Calculated properties

Formula & Symmetry & Theory & Electronic density of states near the Fermi level (within about 0.4 eV) [states/eV per atom] & Spin polarization near the Fermi level [%] & Highest spin moment of any atom [Bohr magnetons] \\
\hline
GdIr3Pt2 & Cmmm & HISS & 0.474 & 0.46 & 7.070 \\